Calculated properties

| Compound | Case | Method | Remark | Result |
|---|---|---|---|---|
| InGaZnO4 (amorphous, low density, 5.53 g/cm³) | O atom (bonded to 1 Ga and 2 Zn; to 1 Ga and 3 Zn without the defect; 3.57 Å from the defect) at an O vacancy (charge 0; the missing O was bonded to 1 Ga and 3 Zn; nearest metals Zn at 1.7 Å, Ga at 1.8 Å, Zn at 2.2 Å, Zn at 3.3 Å and Zn at 3.5 Å) | LAK on r²SCAN geometries | such values missed their lab check; a learned potential made the glass | ¹⁷O quadrupolar coupling constant C_Q -2.91 MHz |
| amorphous In-Ga oxide (In:Ga = 1:2) | O atom (bonded to 1 In and 2 Ga; to 1 In and 3 Ga without the defect; 3.58 Å from the defect) at interstitial H (charge +1; as a hydroxyl; nearest metals Ga at 2.5 Å, Ga at 2.6 Å, In at 2.7 Å, Ga at 2.7 Å and In at 2.9 Å) | LAK on r²SCAN geometries | such values missed their lab check; a learned potential made the glass; includes a lasting rearrangement of the glass | ¹⁷O quadrupolar coupling constant C_Q 3.32 MHz |
| amorphous In-Ga-Zn oxide (In:Ga:Zn = 2:1:1) | O atom (bonded to 3 In and 1 Zn; 2.87 Å from the defect) at interstitial H (charge +1; as a hydroxyl; nearest metals Ga at 2.3 Å, Zn at 2.5 Å, In at 2.7 Å, Ga at 2.7 Å and Zn at 2.8 Å) | LAK on r²SCAN geometries | such values missed their lab check; a learned potential made the glass | ¹⁷O quadrupolar coupling constant C_Q 2.17 MHz |
| amorphous InGaZnO_x (In/Ga/Zn molar ratio 3/1/1) | O atom (bonded to 1 In, 2 Ga and 1 Zn at 1.87 to 2.32 Å), pristine, quenched model 4 | HSE06 on r²SCAN geometries | such values missed their lab check; a learned potential made the glass | ¹⁷O quadrupolar coupling constant C_Q -2.10 MHz |
| amorphous InGaZnO_x (In/Ga/Zn molar ratio 2/2/1) | O atom (bonded to 2 In, 1 Ga and 1 Zn at 1.84 to 2.35 Å), pristine, quenched model 4 | r2SCAN | such values missed their lab check; a learned potential made the glass | ¹⁷O quadrupolar coupling constant C_Q -1.45 MHz; electric field gradient asymmetry parameter 0.84 |
| amorphous InGaZnO_x (In/Ga/Zn molar ratio 1/1/2) | O atom (bonded to 2 In, 1 Ga and 1 Zn; 2.81 Å from the defect) at interstitial H (charge -1; as H on metal; nearest metals Ga at 1.6 Å, Zn at 1.9 Å, Zn at 2.3 Å, In at 3.0 Å and Zn at 3.2 Å) | r2SCAN | such values missed their lab check; a learned potential made the glass; usually not the lowest form at this charge; includes a lasting rearrangement of the glass | ¹⁷O quadrupolar coupling constant C_Q -2.10 MHz; electric field gradient asymmetry parameter 0.71 |
| a-Ga2O3 | O atom (bonded to 3 Ga; 2.68 Å from the defect) (the higher in coupling of 2 such) at an O vacancy holding one H (charge -1; as H on metal; the missing O was bonded to 3 Ga; nearest metals Ga at 1.1 Å, Ga at 1.6 Å, Ga at 2.5 Å, Ga at 3.1 Å and Ga at 3.4 Å) | HSE06 on r²SCAN geometries | such values missed their lab check; a learned potential made the glass; metals trap two of the electrons, and in HSE06 such forms are almost never as stable as charge +1 | ¹⁷O quadrupolar coupling constant C_Q 5.44 MHz |
| amorphous In-Ga-Zn oxide (In:Ga:Zn = 1:3:2) | O atom (bonded to 1 In, 1 Ga and 1 Zn; 3.07 Å from the defect) at an O vacancy holding one H (charge +1; as H on metal; the missing O was bonded to 1 In, 1 Ga and 1 Zn; nearest metals Zn at 1.7 Å, Ga at 2.0 Å, In at 2.6 Å, Ga at 3.1 Å and Ga at 3.2 Å) | HSE06 on r²SCAN geometries | such values missed their lab check; a learned potential made the glass | ¹⁷O quadrupolar coupling constant C_Q 5.31 MHz |
| amorphous In-Zn mixed oxide with a molar In-to-Zn ratio of 1:5 | O atom (bonded to 4 Zn at 1.92 to 2.06 Å) (the higher in coupling of 2 such), pristine, quenched model 1 | r²SCAN with semicore states | such values missed their lab check; a learned potential made the glass | ¹⁷O quadrupolar coupling constant C_Q 1.50 MHz |
| amorphous InGaZnO_x (In/Ga/Zn molar ratio 1/2/1) | O atom (bonded to 1 Ga and 2 Zn at 1.83 to 1.94 Å), pristine, quenched model 4 | r²SCAN with semicore states | such values missed their lab check; a learned potential made the glass | ¹⁷O quadrupolar coupling constant C_Q 5.01 MHz |
| amorphous InGaZnO_x (In/Ga/Zn molar ratio 3/1/2) | O atom (bonded to 1 In, 1 Ga and 2 Zn at 1.90 to 2.48 Å), pristine, quenched model 5 | r2SCAN | such values missed their lab check; a learned potential made the glass | ¹⁷O quadrupolar coupling constant C_Q 3.39 MHz; electric field gradient asymmetry parameter 0.71 |
| amorphous In-Ga-Zn oxide (In:Ga:Zn = 1:3:6) | O atom (bonded to 1 Ga and 3 Zn at 1.84 to 2.20 Å), defect-free, quenched sample 2 | r2SCAN | such values missed their lab check; a learned potential made the glass | ¹⁷O quadrupolar coupling constant C_Q 3.34 MHz; electric field gradient asymmetry parameter 0.78 |
| amorphous In-Ga mixed oxide with a molar In-to-Ga ratio of 1:1 | O atom (bonded to 2 In and 1 Ga at 1.83 to 2.15 Å), pristine, quenched model 4 | HSE06 on r²SCAN geometries | such values missed their lab check; a learned potential made the glass | ¹⁷O quadrupolar coupling constant C_Q 4.88 MHz |
| amorphous In-Ga-Zn oxide (In:Ga:Zn = 4:2:3) | O atom (bonded to 2 In and 2 Ga; 3.48 Å from the defect) at an O vacancy holding one H (charge -1; as H on metal; the missing O was bonded to 3 In and 1 Zn; nearest metals In at 2.2 Å, In at 2.2 Å, Zn at 2.3 Å, In at 2.3 Å and Ga at 3.2 Å) | r2SCAN | such values missed their lab check; a learned potential made the glass; it may ionize in a larger cell; metals trap two of the electrons, and in HSE06 such forms are almost never as stable as charge +1 | ¹⁷O quadrupolar coupling constant C_Q 3.54 MHz; electric field gradient asymmetry parameter 0.31 |
| amorphous InGaZnO_x (In/Ga/Zn molar ratio 4/1/1) | O atom (bonded to 4 In; 3.02 Å from the defect) at an O vacancy holding two H (charge +2; as one H on metal and a hydroxyl; the missing O was bonded to 4 In; nearest metals In at 2.1 Å, In at 2.2 Å, In at 2.3 Å, In at 2.7 Å and In at 3.6 Å) | LAK on r²SCAN geometries | such values missed their lab check; a learned potential made the glass; includes a lasting rearrangement of the glass | ¹⁷O quadrupolar coupling constant C_Q 1.06 MHz |
| amorphous Ga-Zn mixed oxide with a molar Ga-to-Zn ratio of 5:1 | O atom (bonded to 2 Ga and 1 Zn; 2.63 Å from the defect) at interstitial H (charge -1; as a hydroxyl; nearest metals Ga at 2.4 Å, Ga at 2.6 Å, Ga at 2.6 Å, Ga at 2.8 Å and Zn at 2.8 Å) | HSE06 on r²SCAN geometries | such values missed their lab check; a learned potential made the glass; it may ionize in a larger cell; metals trap two of the electrons, and in HSE06 such forms are almost never as stable as charge +1; includes a lasting rearrangement of the glass | ¹⁷O quadrupolar coupling constant C_Q 5.55 MHz |
| amorphous InGaZnO_x (In/Ga/Zn molar ratio 3/2/1) | O atom (neighbours Ga at 1.80 Å (which has 4 O), Zn at 1.95 Å (5 O), Ga at 2.10 Å (6 O); 2.88 Å from the defect) at interstitial H (charge -1; as H on metal; nearest metals In at 1.9 Å, In at 2.0 Å, Ga at 2.8 Å, Ga at 3.0 Å and In at 3.5 Å) | LAK on r²SCAN geometries | such values missed their lab check; a learned potential made the glass; the structure isn't a minimum in HSE06; usually not the lowest form at this charge | ¹⁷O quadrupolar coupling constant C_Q -3.45 MHz; electric field gradient asymmetry parameter 0.69 |
| amorphous InGaZnO_x (In/Ga/Zn molar ratio 1/4/1) | O atom (bonded to 3 Ga; 3.26 Å from the defect) at an O vacancy holding one H (charge -1; as H on metal; the missing O was bonded to 3 Ga; nearest metals Ga at 1.5 Å, Ga at 1.6 Å, Ga at 2.1 Å, Ga at 2.7 Å and Ga at 3.4 Å) | LAK on r²SCAN geometries | such values missed their lab check; a learned potential made the glass; metals trap two of the electrons, and in HSE06 such forms are almost never as stable as charge +1 | ¹⁷O quadrupolar coupling constant C_Q 5.05 MHz |
| amorphous In2O3 | O atom (bonded to 4 In at 2.08 to 2.54 Å), defect-free, quenched sample 1 | LAK on r²SCAN geometries | such values missed their lab check; a learned potential made the glass | ¹⁷O quadrupolar coupling constant C_Q -2.60 MHz |
| amorphous Ga-Zn mixed oxide with a molar Ga-to-Zn ratio of 2:1 | O atom (bonded to 2 Ga and 1 Zn at 1.83 to 1.93 Å), pristine, quenched model 1 | LAK on r²SCAN geometries | such values missed their lab check; a learned potential made the glass | ¹⁷O quadrupolar coupling constant C_Q 4.59 MHz |
| amorphous In-Ga oxide (In:Ga = 3:1) | O atom (bonded to 2 In and 2 Ga at 1.92 to 2.61 Å), defect-free, quenched sample 4 | r²SCAN with semicore states | such values missed their lab check; a learned potential made the glass | ¹⁷O quadrupolar coupling constant C_Q -2.12 MHz |
| amorphous In-Ga-Zn oxide (In:Ga:Zn = 2:3:1) | O atom (bonded to 1 In and 2 Ga; 3.01 Å from the defect) at an O vacancy (charge +2; the missing O was bonded to 1 In and 2 Ga; nearest metals In at 2.1 Å, Ga at 2.3 Å, Ga at 2.5 Å, Ga at 2.6 Å and Ga at 3.5 Å) | LAK on r²SCAN geometries | such values missed their lab check; a learned potential made the glass | ¹⁷O quadrupolar coupling constant C_Q -4.02 MHz |
| amorphous Ga-Zn mixed oxide with a molar Ga-to-Zn ratio of 1:1 | O atom (bonded to 2 Ga and 1 Zn; 3.85 Å from the defect) at an O vacancy holding two H (charge +2; as one H on metal and a hydroxyl; the missing O was bonded to 2 Ga and 1 Zn; nearest metals Ga at 1.7 Å, Ga at 2.1 Å, Zn at 2.2 Å, Zn at 3.3 Å and Zn at 3.5 Å) | LAK on r²SCAN geometries | such values missed their lab check; a learned potential made the glass | ¹⁷O quadrupolar coupling constant C_Q 4.64 MHz |
| amorphous In-Ga mixed oxide with a molar In-to-Ga ratio of 2:1 | O atom (bonded to 2 In and 1 Ga at 1.84 to 2.15 Å), pristine, quenched model 1 | r2SCAN | such values missed their lab check; a learned potential made the glass | ¹⁷O quadrupolar coupling constant C_Q 3.49 MHz; electric field gradient asymmetry parameter 0.59 |
| amorphous Ga-Zn oxide (Ga:Zn = 1:5) | O atom (bonded to 4 Zn; 3.17 Å from the defect) at an O vacancy (charge 0; the missing O was bonded to 1 Ga and 2 Zn; nearest metals Ga at 1.6 Å, Zn at 1.7 Å, Zn at 2.4 Å, Zn at 2.8 Å and Zn at 2.8 Å) | LAK on r²SCAN geometries | such values missed their lab check; a learned potential made the glass | ¹⁷O quadrupolar coupling constant C_Q -2.46 MHz |
| amorphous InGaZnO_x (In/Ga/Zn molar ratio 1/1/4) | O atom (bonded to 2 In and 2 Zn; 3.09 Å from the defect) at an O vacancy (charge +2; the missing O was bonded to 1 In and 3 Zn; nearest metals In at 2.0 Å, Zn at 2.4 Å, Zn at 2.4 Å, Zn at 2.5 Å and Zn at 3.1 Å) | HSE06 on r²SCAN geometries | such values missed their lab check; a learned potential made the glass | ¹⁷O quadrupolar coupling constant C_Q 2.18 MHz |